Task: estimate the r2SCAN meta-GGA result for β-Ga2O3 (C2/m) with S on 1.11% of the O sites (6.3×10²⁰ cm⁻³) (periodic array of neutral dopants, site beside 3 Ga (1 of them tetrahedral), at the undoped r2SCAN lattice, no spin-orbit coupling) (remark: not checked against measurements).
Answer: calculated average energy of the S p in-gap band measured from the valence-band maximum 0.34 eV, calculated minimum energy of the S p in-gap band above the VBM 0.20 eV, calculated sulfur p gap-level top above the VBM 0.46 eV, occupancy f of the S-p gap level 100 % and S share of the in-gap S p level 31 %